Simulation summary

At the DFT (r2SCAN) level, Mo substituting for Al at the Σ5 (310)[001] symmetric tilt grain boundary in θ-CuAl2 (substituting for Al 2.3 Å from the boundary plane, one solute atom per 0.91 nm²) (remark: not checked against measurements) shows an energy of the segregated solute minus that of the solute on a substitutional site in bulk CuAl2 of -0.18 eV. At the DFT (r2SCAN) level, P substituting for Al at the coincidence interface of Al-terminated θ-CuAl2(001) with Ti(0001) (replacing aluminum 0.4 Å away from the interface, one solute atom every 1.08 nm², titanium strained 0.1% and -3.6% to fit a 3:15 ratio of surface cells at 15° rotation) (remark: not checked against measurements; an idealized interface, with no sites tried inside the Ti; the partner has distorted; may depend strongly on the coverage; the host has moments that may be an artifact; the interface was relaxed in a higher electronic state) shows an energy of the segregated solute minus that of the solute on a substitutional site in bulk CuAl2 of -1.22 eV.